{"compound": "RbBiH2F8", "space_group": "P-1", "method": "r2SCAN+rVV10", "energy of formation [eV per atom]": -2.14}
{"compound": "Pt1 Rh4 V3", "space_group": "Pmma", "method": "r²SCAN", "energy of formation [eV per atom]": -0.43}
{"compound": "MnUCl6", "space_group": "P-31c", "method": "r2SCAN+U+rVV10", "energy of formation [eV per atom]": -1.90}
{"compound": "SrY2Mg", "space_group": "P4mm", "method": "r²SCAN", "energy of formation [eV per atom]": 0.04}
{"compound": "C3 In3 Mo4 Zr2", "space_group": "C2/c", "method": "r²SCAN", "energy of formation [eV per atom]": -0.35}
{"compound": "Ce1 K3 Se6 Th2", "space_group": "C2/m", "method": "r2SCAN+rVV10", "energy of formation [eV per atom]": -1.85}
{"compound": "Cl9 Cr2 K3 Li1", "space_group": "P-3m1", "method": "r2SCAN+U", "energy of formation [eV per atom]": -1.81}
{"compound": "Ti5VCo6", "space_group": "Immm", "method": "r²SCAN", "energy of formation [eV per atom]": -0.37}
{"compound": "Ir2 Mg5 Rh1", "space_group": "Pbam", "method": "r²SCAN", "energy of formation [eV per atom]": -0.35}
{"compound": "Br6 Cs5 In1", "space_group": "C2/m", "method": "r2SCAN+rVV10", "energy of formation [eV per atom]": -1.78}
{"compound": "TlPuH2Cl8", "space_group": "P-1", "method": "r2SCAN+rVV10", "energy of formation [eV per atom]": -1.29}
{"compound": "Au5 Ge2 La4", "space_group": "P2/m", "method": "r²SCAN", "energy of formation [eV per atom]": -0.84}
{"compound": "Fe1 Ge3 La1", "space_group": "I4mm", "method": "r²SCAN", "energy of formation [eV per atom]": -0.45}
{"compound": "Pt1 Si1 Zn1", "space_group": "Pnma", "method": "r²SCAN", "energy of formation [eV per atom]": -0.52}
{"compound": "Ba2 Cu1 Ir3 Sn4", "space_group": "P-4m2", "method": "r²SCAN", "energy of formation [eV per atom]": -0.43}
{"compound": "BaCu(SeO3)2", "space_group": "Pmn21", "method": "r2SCAN+U", "energy of formation [eV per atom]": -1.52}
{"compound": "Br6 K1 Li1 Pu1", "space_group": "P-31c", "method": "r2SCAN+rVV10", "energy of formation [eV per atom]": -1.71}
{"compound": "Ba2 O6 Ta1 Y1", "space_group": "C2/m", "method": "r²SCAN", "energy of formation [eV per atom]": -3.48}
{"compound": "Cu6 Ga5 Zr3", "space_group": "Immm", "method": "r²SCAN", "energy of formation [eV per atom]": -0.40}
{"compound": "Ca3 Ga4 Ru4", "space_group": "I-43m", "method": "r²SCAN", "energy of formation [eV per atom]": -0.38}
{"compound": "CaZn2Ti2O7", "space_group": "Imm2", "method": "r²SCAN", "energy of formation [eV per atom]": -2.76}
{"compound": "Ba3 Ge2 P4", "space_group": "C2/c", "method": "r2SCAN+rVV10", "energy of formation [eV per atom]": -0.94}
{"compound": "Zr6Rh16Si7", "space_group": "Fm-3m", "method": "r²SCAN", "energy of formation [eV per atom]": -1.01}
{"compound": "Ga3 Sb1 Ti12", "space_group": "Pmmm", "method": "r²SCAN", "energy of formation [eV per atom]": -0.36}